| Formula | Symmetry | Case | Theory | Remark | Result |
|---|---|---|---|---|---|
| Zn4GeSi3N8 | P-4 | +0.8% biaxial strain in the (110) plane | PET-OMAD-S (machine-learned potential) | - | energy relative to the unstrained cell 1.682 meV/atom; mean in-plane stress, positive in tension 3.174 GPa |
| NiTe | - | 2D form, +2.4% biaxial strain in its plane | DFT (r2SCAN) | doubtful | energy relative to the unstrained cell 5.003 meV/atom |
| SbBr₃ | C2/m | -0.8% uniaxial strain along [100] | r²SCAN+D4 | - | energy relative to the unstrained cell 0.188 meV/atom; uniaxial stress, positive in tension -0.173 GPa |
| Ga4N3P | P3m1 | -4.5% biaxial strain in the (10-10) plane | PET-OMat-S (machine-learned potential) | - | energy relative to the unstrained cell 48.12 meV/atom; mean in-plane stress, positive in tension -13.02 GPa |
| anatase TiO₂ | I4₁/amd | -1.2% uniaxial strain along [001] | DFT-PBEsol | - | energy relative to the unstrained cell 0.580 meV/atom; uniaxial stress, positive in tension -1.294 GPa |
| IrPtNi2Si4 | Pm | +2% biaxial strain in the (100) plane, other dimensions held | MACE-MPA-0 (machine-learned potential) | - | energy relative to the unstrained cell 11.98 meV/atom; mean in-plane stress, positive in tension 6.627 GPa |
| WS₂ | - | 2D form, -2% biaxial strain in its plane | GFN1-xTB (tight binding) | - | energy relative to the unstrained cell 10.20 meV/atom; mean in-plane stress, positive in tension -2.746 N/m |
| Na6S5O | P31m | +3.6% biaxial strain in the (0001) plane | PET-OMAD-S (machine-learned potential) | - | energy relative to the unstrained cell 10.16 meV/atom; mean in-plane stress, positive in tension 2.067 GPa |
| ordered ScIn₀.₅Ga₀.₅O₃ | R3 | +1.5% biaxial strain in the (0001) plane | DFT (LDA) | - | energy relative to the unstrained cell 5.713 meV/atom; mean in-plane stress, positive in tension 5.413 GPa |
| Ru₂RbGe₂ | Fddd | +1% biaxial strain in the (100) plane | DFT-PBE | - | energy relative to the unstrained cell 1.496 meV/atom; mean in-plane stress, positive in tension 1.127 GPa |
| antifluorite Na₂Se | - | +2% uniaxial strain along [001], other dimensions held | DFT-PBE | - | energy relative to the unstrained cell 0.905 meV/atom; uniaxial stress, positive in tension 0.878 GPa |
| ordered Ge₂.₅Si₀.₅N₄ | I4̄ | +3% biaxial strain in the (001) plane, other dimensions held | DFT-PBE | doubtful | energy relative to the unstrained cell 25.59 meV/atom |
| Nb₃Ti₂N₅ | P6̄m2 | +1.6% biaxial strain in the (0001) plane | MACE-MPA-0 (machine-learned potential) | - | energy relative to the unstrained cell 11.60 meV/atom; mean in-plane stress, positive in tension 10.79 GPa |
| ordered HgSe₀.₅Te₀.₅ | P3m1 | +3% uniaxial strain along [11-20] | DFT (r2SCAN) | - | energy relative to the unstrained cell 2.887 meV/atom; uniaxial stress, positive in tension 0.948 GPa |
| wurtzite AlSb | P63mc | -2.25% uniaxial strain along [0001] | r²SCAN+D3(BJ) | - | energy relative to the unstrained cell 5.499 meV/atom; uniaxial stress, positive in tension -2.592 GPa |
| Cu₅Ca | P6/mmm | +0.5% biaxial strain in the (11-20) plane | PET-OMat-S (machine-learned potential) | - | energy relative to the unstrained cell 0.343 meV/atom; mean in-plane stress, positive in tension 0.723 GPa |
| ScCo6InN2 | P4/mmm | -3% biaxial strain in the (001) plane | PET-OMat-S (machine-learned potential) | - | energy relative to the unstrained cell 21.65 meV/atom; mean in-plane stress, positive in tension -10.80 GPa |
| Os₂Hf Laves phase | - | -0.75% uniaxial strain along [11-20] | MACE-MPA-0 (machine-learned potential) | - | energy relative to the unstrained cell 0.725 meV/atom; uniaxial stress, positive in tension -1.848 GPa |
| monoclinic Cr₃Te₄ | - | -3% biaxial strain in the (010) plane | PET-OMat-S (machine-learned potential) | - | energy relative to the unstrained cell 11.47 meV/atom; mean in-plane stress, positive in tension -2.546 GPa |
| monoclinic NbAlO₄ | - | -4.5% biaxial strain in the (001) plane | DFT-PBE | - | energy relative to the unstrained cell 59.65 meV/atom; mean in-plane stress, positive in tension -17.95 GPa |
| CuLiS₂ | Pnnm | -4.5% biaxial strain in the (010) plane | DFT-PBEsol | - | energy relative to the unstrained cell 23.33 meV/atom; mean in-plane stress, positive in tension -5.303 GPa |
| 3C-SiC | F-43m | -2% biaxial strain in the (001) plane | PBE+D3(BJ) | - | energy relative to the unstrained cell 11.73 meV/atom; mean in-plane stress, positive in tension -9.278 GPa |
| ordered Sn₀.₂₅Ge₀.₂₅Si₀.₅O₂ | C2 | -1.2% biaxial strain in the (100) plane | MACE-MPA-0 (machine-learned potential) | - | energy relative to the unstrained cell 0.581 meV/atom; mean in-plane stress, positive in tension -0.460 GPa |
| In6Se5S | - | sheet, -1% biaxial strain in its plane | PET-MAD-S 1.6 (machine-learned potential) | - | energy relative to the unstrained cell 1.623 meV/atom; mean in-plane stress, positive in tension -0.769 N/m |
| V₃Nb₃As₂ | R32 | -0.8% uniaxial strain along [11-20] | DFT-PBE | - | energy relative to the unstrained cell 0.731 meV/atom; uniaxial stress, positive in tension -1.800 GPa |
| vacancy-ordered double perovskite PtCs₂Cl₆ | - | +1.5% biaxial strain in the (001) plane | CHGNet 0.3.0 (machine-learned potential) | - | energy relative to the unstrained cell 0.607 meV/atom; mean in-plane stress, positive in tension 0.189 GPa |
| ordered W₀.₅Mo₀.₅S₁.₅Te₀.₅ | P3m1 | +3% biaxial strain in the (0001) plane | PBE+D3(BJ) | - | energy relative to the unstrained cell 23.53 meV/atom; mean in-plane stress, positive in tension 6.579 GPa |
| GaSc₄Y₃N₈ | Pmmm | +2% uniaxial strain along [100], other dimensions held | DFT (r2SCAN) | - | energy relative to the unstrained cell 5.530 meV/atom; uniaxial stress, positive in tension 7.014 GPa |
| ordered Cd₀.₅Hg₀.₅S₀.₅Se₀.₅ | P3m1 | -1.5% uniaxial strain along [11-20] | Stillinger-Weber (force field) | - | energy relative to the unstrained cell 1.442 meV/atom; uniaxial stress, positive in tension -1.154 GPa |
| Ga₅NiLu₃ | P6̄2m | -1% uniaxial strain along [0001] | MACE-MPA-0 (machine-learned potential) | - | energy relative to the unstrained cell 0.641 meV/atom; uniaxial stress, positive in tension -1.106 GPa |
| In₂CS | P3m1 | -1% biaxial strain in the (0001) plane | DFT-PBEsol | - | energy relative to the unstrained cell 2.522 meV/atom; mean in-plane stress, positive in tension -1.890 GPa |
| ordered NbAs₀.₅P₀.₅ | Imm2 | +1.5% shear strain between [010] and [100] | DFT-PBEsol | - | energy relative to the unstrained cell 2.201 meV/atom; shear stress 2.877 GPa |